DFT results

Calculations on the point defect Cu_Si in zinc-blende Si0.5Ge0.5 (F-43m) (ordered alloy, lowest-energy configuration for each charge state) with DD-r2SCAN (remark: the spin is unsure; not checked against measurements) yield a defect relaxation volume for q = 0 of -1.0 Å3, a minimum dE_f/dε over defect orientations for biaxial tensile strain in the (001) plane, charge state 0 of 7 meV/%, a largest (most positive or least negative) strain derivative of the formation energy among defect orientations, (001) biaxial tension, q = 0 of 7 meV/%, a strain derivative of the defect formation energy for uniaxial stress along [110] (tensile strain positive), charge state 0, minimum over defect orientations of 3 meV/% and a rate of change of the formation energy with uniaxial-stress tensile strain along [110], q = 0, highest value over orientations of 3 meV/%.

Calculations on the point defect W_Mo in tetragonal molybdenum disilicide with RPBE (remark: not checked against measurements) yield a defect relaxation volume of 0.3 Å3, a dE_f/dε for biaxial strain in the (001) plane, tension positive of -9 meV/% and a ∂E_form/∂ε for [100] uniaxial loading with free lateral relaxation, tensile strain positive of -4 meV/%.

Calculations on interstitial Cl in wurtzite AlN (P63mc) (in the lowest form on its migration path) with DFT-PBEsol (remark: not checked against measurements) yield a relaxation volume for q = +1, EF at the VBM of 16.7 Å3 and a relaxation volume in charge state +1 with the Fermi level at the conduction band minimum of 23.3 Å3.

With DD-r2SCAN, we obtain for the point defect P_Ga in zinc-blende gallium arsenide (most favourable atomic arrangement for each defect charge) a relaxation volume for q = +2, EF at the VBM of 1.1 Å3, a relaxation volume in charge state +2 with the Fermi level at the conduction band minimum of 37.6 Å3, a linear strain dependence of the formation energy under in-plane biaxial tension on (001), defect charge +2, Fermi level pinned at the valence band edge of -6 meV/% and a dE^f/dε under [110] uniaxial tension, charge state +2, EF = EV of -3 meV/%.

Calculations on the point defect Rh_Si in β-silicon nitride (most favourable atomic arrangement for each defect charge) with hybrid DFT (HSE06) (remark: not checked against measurements) yield a defect relaxation volume for q = 0 of 5.8 Å3.

With DD-r2SCAN, we obtain for the V_O-V_O complex in argutite (germanium dioxide) (most favourable atomic arrangement for each defect charge) (remark: not checked against measurements) a relaxation volume for q = +1, EF at the VBM of 4.0 Å3 and a relaxation volume in charge state +1 with the Fermi level at the conduction band minimum of 12.3 Å3.

With DFT (r2SCAN), we obtain for the point defect Be_Si in 3C-silicon carbide (most favourable atomic arrangement for each defect charge) (remark: the spin is unsure; not checked against measurements) a defect relaxation volume for q = 0 of -0.5 Å3, a minimum dE_f/dε over defect orientations for biaxial tensile strain in the (001) plane, charge state 0 of -22 meV/%, a largest (most positive or least negative) strain derivative of the formation energy among defect orientations, (001) biaxial tension, q = 0 of 24 meV/%, a strain derivative of the defect formation energy for uniaxial stress along [110] (tensile strain positive), charge state 0, minimum over defect orientations of -32 meV/% and a rate of change of the formation energy with uniaxial-stress tensile strain along [110], q = 0, highest value over orientations of 13 meV/%.

With DD-r2SCAN, we obtain for the point defect Zn_Si in c-silicon (most favourable atomic arrangement for each defect charge) a relaxation volume for q = -1, EF at the VBM of 1.9 Å3, a relaxation volume in charge state -1 with the Fermi level at the conduction band minimum of 4.6 Å3, a linear strain dependence of the formation energy under in-plane biaxial tension on (001), defect charge -1, Fermi level pinned at the valence band edge of -15 meV/%, a strain derivative of the defect formation energy for uniaxial stress along [110] (tensile strain positive), charge state -1, EF at the VBM, minimum over defect orientations of -33 meV/% and a maximum strain derivative of the defect formation energy over orientations, uniaxial tension along [110], charge state -1, Fermi level at the VBM of 20 meV/%.

With DFT (r2SCAN), we obtain for Zn on Ti's site in C54 TiSi2 (Fddd) (remark: not checked against measurements) a defect relaxation volume of 1.9 Å3, a dE_f/dε for biaxial strain in the (001) plane, tension positive of -1 meV/% and a ∂E_form/∂ε for [100] uniaxial loading with free lateral relaxation, tensile strain positive of 28 meV/%.

Calculations on the Si_Hf-N_O complex in ordered Hf0.5Zr0.5O2 (Pc) (ordered alloy, lowest-energy configuration for each charge state) with DD-r2SCAN (remark: not checked against measurements) yield a relaxation volume for q = +2, EF at the VBM of 2.2 Å3 and a relaxation volume in charge state +2 with the Fermi level at the conduction band minimum of 6.5 Å3.

With hybrid DFT (HSE06), we obtain for the Si_Hf-C_O complex in m-hafnium oxide (most favourable atomic arrangement for each defect charge) (remark: not checked against measurements) a relaxation volume for q = -2, EF at the VBM of 4.8 Å3, a relaxation volume in charge state -2 with the Fermi level at the conduction band minimum of 4.7 Å3, a linear strain dependence of the formation energy under in-plane biaxial tension on (001), defect charge -2, Fermi level pinned at the valence band edge of -75 meV/% and a dE^f/dε under [100] uniaxial tension, charge state -2, EF = EV of -172 meV/%.

With hybrid DFT (HSE06), we obtain for the V_Ga-Ge_Ga complex in hexagonal gallium nitride (ground-state configuration along the migration path) (remark: a rival form or path lies close; not checked against measurements) a relaxation volume for q = -2, EF at the VBM of 2.1 Å3 and a relaxation volume in charge state -2 with the Fermi level at the conduction band minimum of -10.1 Å3.

With DFT (r2SCAN), we obtain for interstitial B in Si2N2O (Cmc21) (in the lowest form on its migration path) (remark: not checked against measurements) a relaxation volume for q = -1, EF at the VBM of 13.1 Å3 and a relaxation volume in charge state -1 with the Fermi level at the conduction band minimum of 2.5 Å3.

With DFT-PBEsol, we obtain for the point defect Mg_Co in CaF2-type cobalt disilicide (remark: not checked against measurements) a defect relaxation volume of 14.6 Å3, a dE_f/dε for biaxial strain in the (001) plane, tension positive of -138 meV/% and a ∂E_form/∂ε for [100] uniaxial loading with free lateral relaxation, tensile strain positive of -43 meV/%.

With DFT-PBEsol, we obtain for the point defect Al_Ta in alpha-tantalum (remark: this method missed its lab check) a defect relaxation volume of -1.8 Å3, a dE_f/dε for biaxial strain in the (110) plane, tension positive of 22 meV/% and a ∂E_form/∂ε for [100] uniaxial loading with free lateral relaxation, tensile strain positive of 6 meV/%.

Calculations on the N_O-F_O complex in θ-alumina (C2/m) (most favourable atomic arrangement for each defect charge) with DFT (r2SCAN) (remark: not checked against measurements) yield a relaxation volume for q = +1, EF at the VBM of 4.0 Å3 and a relaxation volume in charge state +1 with the Fermi level at the conduction band minimum of 11.1 Å3.